[HSE06@PBE] Rb2N2O3Se2S [Pm], +1.6% biaxial strain in the (001) plane: computed minimum direct band gap = 2.140 eV
[r2SCAN] Al3Ga3As2Sb4 [Cm, no. 8], ε_biax = -2.4% in the (100) plane: longest Sb–neighbour distance in the first coordination sphere = 2.671 Å, ε⊥ (normal to the (100) plane) = 1.457 %
[vdW-DF-cx] GaSc3O6 [R-3, no. 148] (remark: doubtful: it includes the strain energy of another functional's geometry): heat of formation = -3.34 eV atom⁻¹
[PBE] HgZnS2 [Cm]: electron band mass = 0.07 m0